{"compound": "In2AlP2As", "space_group": "Cm", "system": "neutral Al vacancy (next to 1 As and 3 P), 36-atom cell", "method": "DFT-PBEsol", "remark": "doubtful", "net spin moment of the cell [μB]": 0.491, "largest spin moment on one atom [μB]": 0.073}
{"compound": "monoclinic Lu2O3", "space_group": "C2/m", "system": "P substituting for O (site 2 of 5), 1 in 18", "method": "r²SCAN+D3(BJ)", "net spin moment of the cell [μB]": 1, "largest spin moment on one atom [μB]": 0.361}
{"compound": "triclinic MoSrN₃", "space_group": "P1", "system": "Ge-for-N substitution (site 4 of 6), site fraction 1/18", "method": "DFT-PBEsol", "net spin moment of the cell [μB]": 1, "largest spin moment on one atom [μB]": 0.233}
{"compound": "cubic CuFr₂F₆", "space_group": "Fm3̄m", "system": "Ag-for-Cu substitution, site fraction 1/4", "method": "DFT-r2SCAN", "remark": "doubtful", "net spin moment of the cell [μB]": 4}
{"compound": "cubic InLaF₆", "space_group": "Fm3̄m", "system": "neutral H interstitial, 32-atom host supercell", "method": "MS1", "net spin moment of the cell [μB]": 1}
{"compound": "monoclinic TiSrP₂O₈", "space_group": "C2/c", "system": "Cl-for-O substitution (site 4 of 4), with 3.12% chlorine", "method": "DFT-r2SCAN", "net spin moment of the cell [μB]": 1, "largest spin moment on one atom [μB]": 0.405}
{"compound": "InCr4NiSe8", "space_group": "I-4m2", "system": "I substituting for Se (next to 3 Cr and 1 Ni), 1 in 16", "method": "DFT-HSE06", "remark": "doubtful", "net spin moment of the cell [μB]": 22.89, "largest spin moment on one atom [μB]": 3.278}
{"compound": "CsSnGaF6", "space_group": "P1", "system": "neutral F vacancy (site 6 of 6), 27-atom cell", "method": "DFT-r2SCAN", "net spin moment of the cell [μB]": 1, "largest spin moment on one atom [μB]": 0.290}
{"compound": "monoclinic ScNa₃F₆", "system": "Cd-for-Sc substitution, site fraction 1/4", "method": "BLYP", "net spin moment of the cell [μB]": 1, "largest spin moment on one atom [μB]": 0.180}
{"compound": "rhombohedral MnRb₄Br₆", "space_group": "R3̄c", "system": "neutral O interstitial, 44-atom host supercell", "method": "DFT-r2SCAN", "net spin moment of the cell [μB]": 20, "largest spin moment on one atom [μB]": 4.637}
{"compound": "rhombohedral CrCaF₆", "space_group": "R3̄", "system": "Zn-for-Ca substitution, site fraction 1/4", "method": "DFT-r2SCAN", "net spin moment of the cell [μB]": 8, "largest spin moment on one atom [μB]": 1.721}
{"compound": "monoclinic SnLa₂BaO₆", "space_group": "P2₁/c", "system": "vanadium-for-Sn substitution, site fraction 1/4", "method": "DFT-r2SCAN", "net spin moment of the cell [μB]": 1, "largest spin moment on one atom [μB]": 0.852}
{"compound": "γ-MnP₄", "system": "Fe-for-Mn substitution (site 2 of 2), site fraction 1/8", "method": "DFT-PBEsol", "remark": "doubtful: the cell isn't fully relaxed", "net spin moment of the cell [μB]": 1, "largest spin moment on one atom [μB]": 0.552}
{"compound": "orthorhombic Zn₄CdO₅", "space_group": "Imm2", "system": "As-for-O substitution (next to 2 Cd and 2 Zn), site fraction 1/15", "method": "DFT-PBEsol", "remark": "doubtful: two programs disagree under PBEsol", "net spin moment of the cell [μB]": 0.963, "largest spin moment on one atom [μB]": 0.265}
{"compound": "hexagonal MoWSn₂S₈", "space_group": "P6̄m2", "system": "Cl-for-S substitution (site 2 of 4), with 12.5% chlorine", "method": "MS2", "net spin moment of the cell [μB]": 0.919, "largest spin moment on one atom [μB]": 0.647}
{"compound": "tetragonal Pt₁₄MnNb", "space_group": "P4/mmm", "system": "neutral Pt vacancy defect (site 3 of 5), 32-atom host supercell", "method": "DFT-PBEsol", "remark": "doubtful", "net spin moment of the cell [μB]": 7.602}
{"compound": "CdTe", "system": "Si-for-Te substitution, with 6.25% silicon", "method": "DFT-r2SCAN", "remark": "doubtful", "net spin moment of the cell [μB]": 0.250, "largest spin moment on one atom [μB]": 0.034}
{"compound": "rhombohedral VBaF₆", "space_group": "R3̄m", "system": "In-for-vanadium substitution, with 25% indium", "method": "r²SCAN+D3(BJ)-ATM", "net spin moment of the cell [μB]": 2, "largest spin moment on one atom [μB]": 0.596}
{"compound": "VB2F8", "space_group": "C2/m", "system": "neutral B interstitial, 33-atom cell", "method": "LDA+U", "net spin moment of the cell [μB]": 10, "largest spin moment on one atom [μB]": 2.922}
{"compound": "B-V2O5", "space_group": "C2/c", "system": "Ni substituting for V, 1 in 8", "method": "DFT-PBEsol", "net spin moment of the cell [μB]": 1, "largest spin moment on one atom [μB]": 0.637}
{"compound": "trigonal Ga₂In₄AsSb₅", "space_group": "P3m1", "system": "Hg-for-In substitution (site 2 of 4), site fraction 1/12", "method": "PBE0", "remark": "doubtful", "net spin moment of the cell [μB]": 0.500, "largest spin moment on one atom [μB]": 0.081}
{"compound": "orthorhombic AgPtF₄", "space_group": "Fmmm", "system": "Co-for-Pt substitution, site fraction 1/4", "method": "HISS", "remark": "doubtful: it relaxed to a cell whose proportions differ from the given one's by over 8%", "net spin moment of the cell [μB]": 5, "largest spin moment on one atom [μB]": 1.824}
{"compound": "alpha-MoNiO₄", "space_group": "C2/m", "system": "Ir-for-Mo substitution (site 2 of 2), site fraction 1/4", "method": "DFT-r2SCAN", "remark": "doubtful", "net spin moment of the cell [μB]": 11}
{"compound": "M-type TaGdO₄", "space_group": "C2/c", "system": "Cl-for-O substitution (4-fold site), site fraction 1/16", "method": "TASK", "net spin moment of the cell [μB]": 29, "largest spin moment on one atom [μB]": 6.765}